{"formula": "Mo(110) (clean surface)", "case": "GaCl3 adsorbed on a full inhibitor layer of aniline (bound by aniline → C6H6N* + ½ H2; 2.6 per nm²), 1.54 nm² surface unit cell", "xc": "r2SCAN+rVV10", "nearest-neighbor distance from the molecule's Cl to inhibitor H [angstrom]": 2.54, "nearest-neighbor distance from the molecule's Ga to inhibitor C [angstrom]": 2.06, "Ga height of the precursor above the pristine layer's top heavy atom [angstrom]": 2.0, "Q_Bader(adsorbate) [e]": -0.31}
{"formula": "W(110) (clean surface)", "case": "MoCl5 adsorbed on a full inhibitor layer of ethanethiol (bound by EtSH → C2H5S* + ½ H2; 6.1 per nm²), 1.48 nm² surface unit cell", "xc": "r2SCAN+rVV10", "remark": "the adsorbed precursor is ionized, so this holds only at about one per cell", "nearest-neighbor distance from the molecule's Cl to inhibitor H [angstrom]": 2.72, "Mo height of the precursor above the pristine layer's top heavy atom [angstrom]": 2.6, "Q_Bader(adsorbate) [e]": -0.88}